First-principles data

| crystal | case | functional | remark | result |
|---|---|---|---|---|
| elementary step CH2CNCH* + * → CH2CNC* + H* on RuAl(100) with Al termination | - | r²SCAN+rVV10//rev-vdW-DF2 | the same calculation in rev-vdW-DF2 missed its lab check; the program warned about an electronic state; the barrier may be far too high, as the path may not begin at the reactant's lowest pose | activation barrier relative to the adsorbed reactant 1.50 eV |
| the reaction Rh(Me-amd)(CO)* → Rh(CO)* + Me-amd* on Si-terminated MnP-type RhSi(011) (axes b < a < c) | Me-amd: N,N'-dimethylacetamidinate | rev-vdW-DF2 | this method missed its lab check | activation barrier relative to the adsorbed reactant 0.40 eV |
| elementary step SiCl3OCH3* + * → SiCl2OCH3* + Cl* on TaSi2(10-12) with Si termination | - | optB88-vdW//rev-vdW-DF2 | the same calculation in rev-vdW-DF2 missed its lab check | activation barrier relative to the adsorbed reactant 0.63 eV; transition-state energy referenced to the vapor-phase reactant -0.01 eV |
| elementary step AlHI* + * → AlH* + I* on Al3Ta(110) with Al termination | - | optB88-vdW//rev-vdW-DF2 | the same calculation in rev-vdW-DF2 missed its lab check | activation barrier relative to the adsorbed reactant 0.39 eV |
| the reaction C2H6* → C2H5* + H* on Al/Ni-terminated NiAl(110) | - | RPBE//rev-vdW-DF2 | the reactant is unbound in this method, so this means little | activation barrier relative to the adsorbed reactant 1.66 eV |
| the reaction RuO(Me-amd)* → Ru(Me-amd)* + O* on Ru(0001) | Me-amd: N,N'-dimethylacetamidinate | RPBE//rev-vdW-DF2 | - | activation barrier relative to the adsorbed reactant 0.58 eV |
| CHCF* dissociation to CCF* + H* at the (111) surface of iridium | - | rev-vdW-DF2 | this method missed its lab check | activation barrier relative to the adsorbed reactant 1.47 eV; transition-state energy referenced to the vapor-phase reactant -2.26 eV |
| elementary step SiF2I2* + * → SiF2I* + I* on tetragonal WSi2(112) with Si termination | - | optB88-vdW//rev-vdW-DF2 | the same calculation in rev-vdW-DF2 missed its lab check | activation barrier relative to the adsorbed reactant 0.19 eV; transition-state energy referenced to the vapor-phase reactant -0.47 eV |
| the reaction MoCl5* → MoCl4* + Cl* on Si-terminated Mo3Si(110) precovered with 5.2 I per nm² | 1.35 nm² cell | optB88-vdW//rev-vdW-DF2 | the same calculation in rev-vdW-DF2 missed its lab check on clean surfaces' barriers; an adsorbed state may be short-lived | activation barrier relative to the adsorbed reactant 0.38 eV |
| CHCHCCHCH* dissociation into CHCHCCH* and CH* on Mo(110) | - | rev-vdW-DF2 | this method missed its lab check | activation barrier relative to the adsorbed reactant 0.56 eV |
| the reaction Si(CH3)(OCH(CH2N(CH3)2)(CH3))* → dmap* + SiCH3* on Ni(111) | dmap: 1-dimethylamino-2-propoxide | rev-vdW-DF2 | this method missed its lab check | activation barrier relative to the adsorbed reactant 0.91 eV |
| the reaction (EtCp)* → cyclo[C(CHCH3)CHCHCHCH]* + H* on Ni-terminated δ-Ni2Si(100) (axes b < a < c) | - | r²SCAN+rVV10//rev-vdW-DF2 | the same calculation in rev-vdW-DF2 missed its lab check | activation barrier relative to the adsorbed reactant 0.54 eV |
| reaction AlH(N(CH3)2)* → AlH* + N(CH3)2* on Al-terminated γ-TiAl(110) | - | optB88-vdW//rev-vdW-DF2 | the same calculation in rev-vdW-DF2 missed its lab check | activation barrier relative to the adsorbed reactant 0.74 eV |
| elementary step RhH(PF3)3* → RhH(PF3)2* + PF3* on RhAl(110) with mixed Al/Rh termination | - | r²SCAN+rVV10//rev-vdW-DF2 | the same calculation in rev-vdW-DF2 missed its lab check | activation barrier relative to the adsorbed reactant 0.92 eV |
| reaction Si3H8* → SiH3SiHSiH3* + H* on Si-terminated CoSi2(111) precovered with 6.3 CH2CHCH2 per nm² | 1.12 nm² cell | rev-vdW-DF2 | this method missed its lab check on clean surfaces' barriers; the surface itself rearranges; the search may have missed a lower arrangement of the layer; the barrier may be too low, as DFT didn't follow the whole path | activation barrier relative to the adsorbed reactant 2.13 eV; transition-state energy referenced to the vapor-phase reactant 1.67 eV |
| TaNCl4* dissociation into TaCl4* and N* on the N-terminated ε-TaN(10-11) surface | - | optB88-vdW//rev-vdW-DF2 | the same calculation in rev-vdW-DF2 missed its lab check; the barrier may be far too high, as the path may not begin at the reactant's lowest pose; only an estimate, as no saddle converged | activation barrier relative to the adsorbed reactant 0.59 eV |
| the reaction SiH3Br* → SiH3* + Br* on Si-terminated C54-TiSi2(111) precovered with 17.6 Si per nm² | 1.36 nm² cell | rev-vdW-DF2 | this method missed its lab check on clean surfaces' barriers; the surface itself rearranges; the layer rearranges into a lower form than its reference; the layer has a lower arrangement that the search missed; counts from the reactant's rearranged layer; the search may have missed a lower arrangement of the layer | activation barrier relative to the adsorbed reactant 0.30 eV; E_a,rev (from separately adsorbed products) 1.87 eV |
| the reaction W((CH3)3CN)(N(CH3)2)2* → W(N(CH3)2)2* + (CH3)3CN* on W(110) | - | RPBE//rev-vdW-DF2 | - | activation barrier relative to the adsorbed reactant 1.37 eV |
| the reaction MoNCl4* → MoCl4* + N* on Mo/N-terminated β-Mo2N(001) | - | optB88-vdW//rev-vdW-DF2 | the same calculation in rev-vdW-DF2 missed its lab check; the program warned about an electronic state; a much lower path may exist | activation barrier relative to the adsorbed reactant 1.42 eV |
| reaction SiHOH* → OH* + SiH* on Mo/Si-terminated tetragonal MoSi2(110) | - | optB88-vdW//rev-vdW-DF2 | the same calculation in rev-vdW-DF2 missed its lab check | activation barrier relative to the adsorbed reactant 0.90 eV |
| CHCHC(CHC)CHCH* dissociation to CHCHC(CHC)CHC* + H* at the (0001) surface of cobalt | - | RPBE//rev-vdW-DF2 | - | activation barrier relative to the adsorbed reactant 0.57 eV |
| surface reaction CH3N_ads → CH2N_ads + H_ads on Al3Sc(111), Al/Sc termination | - | RPBE//rev-vdW-DF2 | - | activation barrier relative to the adsorbed reactant 1.02 eV |
| the reaction cyclo[C(CH2CH3)(SiH2)CHCHCHCH]* → cyclo[C(CH2CH3)(SiH)CHCHCHCH]* + H* on Ni/Si-terminated NiSi(111) | - | optB88-vdW//rev-vdW-DF2 | the same calculation in rev-vdW-DF2 missed its lab check; the surface itself rearranges; a lower path, on which other bonds change too, may exist; the barrier may be too low, as DFT didn't follow the whole path | activation barrier relative to the adsorbed reactant 0.39 eV |
| splitting of chemisorbed CHCHCHCHCH into adsorbed CHCHCCHCH and a hydrogen adatom on Al-terminated θ-CuAl2(001) | - | rev-vdW-DF2 | this method missed its lab check | activation barrier relative to the adsorbed reactant 1.03 eV |